Simulation summary

formula & space group & system & expt. & theory & result \\
\hline
CeBC & C2/m & - & - & r2SCAN meta-GGA & ρ$_{calc}$ 6.26 g/cc; atomization energy per atom 6.41 eV per atom; N(E$_{F}$) 0.70 per eV per atom \\
Bi$_{2}$Se$_{3}$ (dibismuth triselenide) & Pbcn & no spin & Bi2Se3 (R-3m): density = 7.702 g/cm³ (293 K), cohesive energy = 2.62 eV per atom (heats of formation) & r2SCAN+rVV10 & ρ$_{calc}$ 7.30 g/cc; atomization energy per atom 3.02 eV per atom \\
copper molybdenum oxide Cu$_{3}$Mo$_{4}$O$_{12}$ & Im$\bar{3}$ & - & - & DFT (PBEsol) & ρ$_{calc}$ 6.27 g/cc; N(E$_{F}$) 0.29 per eV per atom \\
Pd$_{3}$S$_{4}$Cl$_{2}$ & C2/m & - & - & rev-vdW-DF2 & ρ$_{calc}$ 4.72 g/cc \\
barium dysprosium gallium oxide Ba$_{9}$Dy$_{4}$Ga$_{2}$O$_{18}$ & Fmmm & - & - & HSE06 hybrid DFT & ρ$_{calc}$ 6.68 g/cc; energy above the convex hull of competing phases 65 meV/atom \\
intermetallic Ir$_{2}$MnAl & R$\bar{3}$m & - & - & r2SCAN meta-GGA & ρ$_{calc}$ 14.14 g/cc; energy above the convex hull of competing phases 6 meV/atom; atomization energy per atom 6.03 eV per atom; N(E$_{F}$) 0.23 per eV per atom \\
VCr2Si6 & Immm & - & - & DFT (PBE) & ρ$_{calc}$ 4.88 g/cc; energy above the convex hull of competing phases 26 meV/atom; atomization energy per atom 4.93 eV per atom; N(E$_{F}$) 0.41 per eV per atom \\
lanthanum magnesium iridium silicide LaMgIr$_{2}$Si & P4/nmm & - & - & DFT (PBE) & ρ$_{calc}$ 9.86 g/cc; atomization energy per atom 5.58 eV per atom; N(E$_{F}$) 0.54 per eV per atom \\
tau-MnAl & P4/mmm & - & MnAl (τ (L1_0), P4/mmm): density = 5.2 g/cm³ & r2SCAN meta-GGA & ρ$_{calc}$ 4.90 g/cc; atomization energy per atom 3.73 eV per atom; N(E$_{F}$) 0.362 per eV per atom \\
Na$_{4}$SnS$_{4}$ (sodium orthothiostannate) & P$\bar{4}$2$_{1}$c & - & density = 2.637 g/cm³ (tetragonal, calculated from the measured cell, X-ray) & r2SCAN+rVV10 & ρ$_{calc}$ 2.69 g/cc; energy above the convex hull of competing phases -26 meV/atom; atomization energy per atom 3.41 eV per atom \\
(AsCl$_{3}$)(AsF$_{3}$) & P$\bar{1}$ & - & - & r2SCAN+rVV10 & ρ$_{calc}$ 2.92 g/cc; energy above the convex hull of competing phases 19 meV/atom; atomization energy per atom 3.17 eV per atom \\
silver gold fluoride AgAuF$_{6}$ & P4$_{2}$/mcm & - & - & DFT (PBE) & ρ$_{calc}$ 6.05 g/cc; energy above the convex hull of competing phases 32 meV/atom; atomization energy per atom 2.59 eV per atom \\
manganese aluminum germanide Mn$_{5}$AlGe$_{2}$ & Cmcm & - & - & r2SCAN meta-GGA & ρ$_{calc}$ 6.55 g/cc; energy above the convex hull of competing phases 31 meV/atom; atomization energy per atom 3.62 eV per atom; N(E$_{F}$) 0.51 per eV per atom \\
scandium iron arsenide ScFeAs & Pnma & - & - & r2SCAN meta-GGA & ρ$_{calc}$ 6.11 g/cc; energy above the convex hull of competing phases 178 meV/atom; atomization energy per atom 4.74 eV per atom; N(E$_{F}$) 0.23 per eV per atom \\
potassium lithium titanium sulfide KLiTiS$_{3}$ & C2/c & - & - & r2SCAN meta-GGA & ρ$_{calc}$ 2.38 g/cc; energy above the convex hull of competing phases -1 meV/atom; atomization energy per atom 4.24 eV per atom \\
lanthanum hafnium nitride LaHfN$_{3}$ & Pmmn & - & - & r2SCAN meta-GGA & ρ$_{calc}$ 8.21 g/cc; energy above the convex hull of competing phases 240 meV/atom; atomization energy per atom 6.25 eV per atom \\